Simulation summary

## LiMoF5 (P4/n)
r²SCAN results
ΔHf: -2.85 eV atom⁻¹

## hexagonal Ba3PtI4 (P6_3/m, No. 176)
r2SCAN+rVV10 results
ΔHf: -1.72 eV atom⁻¹

## Sc5Be6Si6 (P-31m)
GGA-PBE results
ΔHf: -0.41 eV atom⁻¹

## orthorhombic SrGe2S5 (Fdd2, No. 43)
r²SCAN results
ΔHf: -0.86 eV atom⁻¹